Calculated properties

low quartz (SiO₂), complex of a fluorine-for-oxygen substitution and a phosphorus-for-silicon substitution (FO–PSi), charge -1, spin 1/2, about C1 symmetry, nucleus: O with 1 Si at 1.60 Å and 1 P at 1.74 Å, 1.74 Å from the atom with the most spin by HSE06 (remark: this charge is never the stable one) -> p contribution to the site's PAW-sphere spin magnetisation 0.083 electrons